transition-state theory on rev-vdW-DF2//r²SCAN+rVV10 run on a-Ta2O5 (4.7 OH/nm²), bis(cyclopentadienyl)dimethylhafnium adsorbed, A = 1.27 nm², P = 10 Pa (remark: not checked against measurements; one patch of a glass that a learned potential made; the slab has a lower form) finished: log10 of the equilibrium fractional coverage by the intact molecule at 250 °C, ignoring reactions = -4.8
transition-state theory on HSE06-D3(BJ)//r²SCAN+rVV10 run on amorphous SiO2 with 4.1 OH per nm², bis(ethylcyclopentadienyl)ruthenium adsorbed on a full inhibitor layer of hexamethyldisilazane (bound by SiMe3(NHSiMe3) + H* → SiC3H9* + SiC3H11N; 2.8 per nm²), less one molecule per cell,, 1.45 nm² cell, gas at 10 Pa (remark: not checked against measurements; one patch of a glass that a learned potential made; the slab has a lower form; with estimated vibrations) finished: log10 of the equilibrium fractional coverage by the intact molecule at 250 °C, ignoring reactions = -7.3
transition-state theory on HSE06-D3(BJ)//r²SCAN+rVV10 run on (0001) surface of β-Si3N4 with 6.0 OH and 6.0 NH groups per square nanometre, (cyclopentadienyl)trimethoxohafnium adsorbed, A = 1.50 nm², P = 10 Pa (remark: not checked against measurements; the slab has a lower form) finished: log10 of the equilibrium fractional coverage by the intact molecule at 250 °C, ignoring reactions = -6.7
transition-state theory on HSE06-D3(BJ)//r²SCAN+rVV10 run on amorphous Al2O3 with 7.2 OH per nm², H2 adsorbed on a full inhibitor layer of methanethiol (bound by MeSH + OH* → CH3S* + H2O; 4.5 per nm²), 1.11 nm² cell, gas at 10 Pa (remark: r2SCAN+rVV10 missed its lab check on layers' densities and losses; one patch of a glass that a learned potential made; the slab has a lower form) finished: log10 of the equilibrium fractional coverage by the intact molecule at 250 °C, ignoring reactions = -7.4